Simulation summary

RPBE//rev-vdW-DF2 run on reaction RuO(Cp)* → Ru(Cp)* + O* on Ru(10-15) finished: energy barrier for the surface reaction from the adsorbed initial state = 0.20 eV